* H_i in a-InGaZnO4, structure 1, 168 atoms per cell: r2SCAN + transition-state theory (remark: a learned potential made the glass; the activation energy is too high, to judge by measurements) log10 of the defect's diffusivity in cm²/s (charge +1, at 100 °C) -16.5, log10 of the defect's diffusivity in cm²/s (charge +1, at 200 °C) -13.3, log10 of the defect's diffusivity in cm²/s (charge +1, at 300 °C) -11.2, log10 of the defect's diffusivity in cm²/s (charge +1, at 400 °C) -9.7